Computed values

* Si-XII (10$\bar{1}$0), 3.4 Å film with H-terminated surfaces: PW91 EA 2.79 eV
* K4SbP2 (Cmcm): PET-MAD-S 1.6 (machine-learned potential) bulk elastic modulus 20 GPa
* InTe (I4/mcm), (101) surface, 10.8 Å film: DFT-PBE WF 4.18 eV
* Hf$_3$SSe$_5$ (No. 8): PBE+D3(BJ) (remark: doubtful) CBM effective mass 0.43 m_0
* GeIn2Te4, sheet: DFT (r2SCAN) electronic density of states near the Fermi level (within about 0.4 eV) 0.237 states/eV per atom
* titanium nickel silicide (TiNiSi$_2$) (No. 31), (100) facet, 9.5 Å slab: DFT-PBEsol (remark: doubtful: it includes the strain energy of another functional's geometry) surface energy 1.63 J m-2
* cubic RuTe$_2$, neutral missing ruthenium atom, cell size N$_{atoms}$ = 24: DFT-PBEsol calculated energy separation between the highest filled and lowest empty states 0.000 eV
* Ti$_2$SiGe (010) (No. 11), 7.3 Å slab: PET-MAD-S 1.6 (machine-learned potential) surface energy 1.80 J m-2
* chromium tantalum oxide (CrTaO$_4$) (No. 65), substitutional hafnium impurity at the tantalum site, -3% (001) epitaxial strain ({001} in tetragonal indexing), dopant fraction 1/4: DFT-PBEsol (remark: doubtful: it includes the strain energy of another functional's geometry) ΔE$_{sub}$ -1.39 eV
* hafnium zirconium nitride (Hf$_5$ZrN$_6$) (No. 189), (10$\bar{1}$0) facet, 14.2 Å slab: DFT-PBE electronic density of states near the Fermi level (within about 0.2 eV) 0.455 states/eV per atom
* W$_2$MoS$_5$Se (No. 8), 2D sheet, 2L: SevenNet-0+D3(BJ) (machine-learned potential) cleavage energy E$_{cl}$ 0.53 J m-2
* Mo$_6$GaAl intermetallic (No. 200), neutral missing gallium atom, cell size N$_{atoms}$ = 32: DFT-PBEsol average displacement of first-nearest-neighbor atoms away from the defect site -0.050 angstrom, max. displacement of host atoms 0.050 angstrom
* Sn2Si4C5Ge (Pm), neutral C-on-Sn antisite (4-fold site), 24-atom cell: DFT-PBEsol electronic density of states near the Fermi level (within about 0.4 eV) 0.140 states/eV per atom
* SnSi$_3$Ge$_4$ (No. 160), neutral missing germanium atom (site 2 of 4), 32-atom host supercell, chemical potentials taken from the elemental phases: DFT-PBEsol defect formation enthalpy ΔH$_f$ 2.91 eV
* indium gallium aluminum nitride (In$_2$GaAlN$_4$) (No. 6): GFN1-xTB (tight binding) Hill shear modulus 36.57 GPa, VRH Young's modulus 96.17 GPa, ΔE$_{mix}$ vs. Pm Ga$_3$AlN$_4$ and Pm In$_3$AlN$_4$ -60.10 meV atom⁻¹, Poisson's ratio ν$_H$ in the Hill approximation 0.315, Vickers hardness predicted by an empirical model 5.522 GPa, longitudinal wave velocity of the polycrystalline aggregate 5.007 km s⁻¹
* yttrium boride (YB$_6$) (No. 221), substitutional carbon impurity at the boron site, 8.33% C substitution: DFT (LDA) electronic density of states near the Fermi level (within about 0.4 eV) 0.170 states/eV per atom